tin cadmium oxide (Sn<sub>5</sub>CdO<sub>6</sub>) [Pmm2, orthorhombic], +1% (001) biaxial strain, out-of-plane dimension fixed by PBE+D3(BJ) -> energy relative to the unstrained cell 1.135 meV/atom, mean in-plane stress, positive in tension 1.284 GPa
magnesium mercury zinc telluride (MgHgZnTe<sub>3</sub>) [P3m1, trigonal], (0001) plane strained biaxially by -1.5% by DFT (PBE) -> energy relative to the unstrained cell 3.353 meV/atom, mean in-plane stress, positive in tension -1.058 GPa
ordered Sn<sub>0.5</sub>Ge<sub>0.5</sub>O<sub>2</sub> [I-4m2, tetragonal], uniaxial strain ∥ [001]: -1.2% by PBE+D3(BJ) -> energy relative to the unstrained cell 0.699 meV/atom, uniaxial stress, positive in tension -1.540 GPa
WMoO6 [Pm], +3.6% biaxial strain in the (001) plane, other dimensions held by rev-vdW-DF2 -> energy relative to the unstrained cell 27.68 meV/atom, mean in-plane stress, positive in tension 8.825 GPa
R-Nb2O5 [C2/m], +1.5% uniaxial strain along [010] by SevenNet-l3i5 (machine-learned potential) -> energy relative to the unstrained cell 1.941 meV/atom, uniaxial stress, positive in tension 2.860 GPa
MnNiAl [P63/mmc], +2% uniaxial strain along [1-100] by PET-OMat-S (machine-learned potential) -> energy relative to the unstrained cell 3.132 meV/atom, uniaxial stress, positive in tension 3.927 GPa
ordered Sn<sub>0.125</sub>Si<sub>0.375</sub>Ge<sub>0.5</sub> [P3m1, trigonal], (11-20) plane strained biaxially by -0.5% by PET-OMat-S (machine-learned potential) -> energy relative to the unstrained cell 0.536 meV/atom, mean in-plane stress, positive in tension -0.709 GPa
ordered Sr<sub>0.5</sub>Ca<sub>0.5</sub>RuO<sub>3</sub> [I-42m, tetragonal], uniaxial strain ∥ [110]: +1.5% by PET-OMat-S (machine-learned potential) -> energy relative to the unstrained cell 1.587 meV/atom, uniaxial stress, positive in tension 2.806 GPa
Ba3Ti3O8 [C2/m], +2% uniaxial strain along [100], other dimensions held by PET-OMat-S (machine-learned potential) -> energy relative to the unstrained cell 3.714 meV/atom, uniaxial stress, positive in tension 4.045 GPa
RuFeTe4 [P2/m], +2% uniaxial strain along [010], other dimensions held by DFT (PBEsol) -> energy relative to the unstrained cell 5.395 meV/atom, uniaxial stress, positive in tension 3.998 GPa
high quartz (SiO<sub>2</sub>), uniaxial strain ∥ [1-100]: -0.75% by non-SCC DFTB (tight binding) -> energy relative to the unstrained cell 0.279 meV/atom, uniaxial stress, positive in tension -0.915 GPa
Co4GeSi3 [R3], -1% biaxial strain in the (0001) plane by GFN1-xTB (tight binding) -> energy relative to the unstrained cell 1.867 meV/atom, mean in-plane stress, positive in tension -2.681 GPa
Ag-Cu-Sn compound Ag<sub>5</sub>CuSn<sub>2</sub> [Pmm2, orthorhombic], (010) plane strained biaxially by -1% by PET-OMat-S (machine-learned potential) -> energy relative to the unstrained cell 0.839 meV/atom, mean in-plane stress, positive in tension -0.642 GPa
SnSi3 [Fmm2], -0.75% biaxial strain in the (010) plane by GFN1-xTB (tight binding) -> energy relative to the unstrained cell 0.957 meV/atom, mean in-plane stress, positive in tension -0.803 GPa
titanium chromium carbide (TiCrC<sub>2</sub>) [R-3m, rhombohedral], +1.6% (0001) biaxial strain, out-of-plane dimension fixed by PET-MAD-S 1.6 (machine-learned potential) -> energy relative to the unstrained cell 9.415 meV/atom, mean in-plane stress, positive in tension 9.950 GPa
Ba<sub>2</sub>LaSbO<sub>6</sub> [R-3, rhombohedral], +2% (0001) biaxial strain, out-of-plane dimension fixed by DFT (r2SCAN) -> energy relative to the unstrained cell 11.53 meV/atom, mean in-plane stress, positive in tension 5.435 GPa